When monoclinic Cs2LiCu2Fe2TaSe8 (space group P2, no. 3) is calculated with DFT (r2SCAN), the compression modulus is 19 GPa.
We ran a search for hops corrected in HSE06 (with a learned potential, which alone relaxed some or all structures) on cubic barium zirconium oxide (space group Pm-3m, no. 221) (ion: O, by: vacancy, directions: 1) (remark: here with no correction for the supercell's size) and found that its O vacancy migration barrier along the lowest-energy path (HSE06) is 0.67 eV.
When trigonal Cd4Sb2O9 (space group P-3c1, no. 165) (start: r²SCAN) is calculated with G₀W₀@r2SCAN, the minimum direct G0W0 band gap (r2SCAN starting point) is 2.68 eV and the energy difference between the lowest direct and fundamental quasiparticle gaps (G₀W₀, r²SCAN starting point) is 0.19 eV.
We ran r2SCAN+rVV10 on monoclinic TiPt3Sb5 (space group P21/c, no. 14) and found that its mean atomic volume is 21.6 A^3/atom.
We ran DFT (r2SCAN) on rhombohedral Cu3Si3B2 (space group R-3m, no. 166) and found that its E_f is 0.29 eV/atom.
When monoclinic Cs3GeTeS3 (space group C2/m, no. 12) is calculated with DFT (r2SCAN), the net magnetic moment μ is 0.00 μ_B/atom.
We ran DFT (r2SCAN) on monoclinic LaZr3N5 (space group Cm, no. 8) and found that its ρ_calc is 6.21 g/cm^3, its E_compound − E_competing phases is 88 meV per atom and its E_coh per atom is 6.71 eV/atom.
When rhombohedral Zr5B3 (space group R-3m, no. 166) is calculated with DFT (r2SCAN), the ρ_calc is 6.33 g/cm^3, the E_compound − E_competing phases is 17 meV per atom, the E_coh per atom is 6.46 eV/atom and the density of states at the Fermi level is 0.44 per eV per atom.
When hexagonal BaV2O2F8 (space group P622, no. 177) is calculated with hybrid DFT (HSE06), the mean atomic volume is 22.2 A^3/atom.
We ran r2SCAN+rVV10 on monoclinic PtHf2S5 (space group C2/m, no. 12) and found that its mean atomic volume is 21.6 A^3/atom.
We ran r2SCAN+U on KCuVF7 (space group C2/c) and found that its compression modulus is 40 GPa.
When Cu2VP2O9 (space group I4cm) is calculated with a learned potential, on a structure that the potential relaxed and DFT didn't, the V_MLIP (MLIP-relaxed geometry, not DFT-relaxed) is 12.37 A^3/atom, the E_f (MLIP energy and geometry, not DFT-relaxed) is -2.052 eV/atom and the MLIP energy above competing phases (MLIP-relaxed structure, no DFT relaxation) is 29 meV per atom.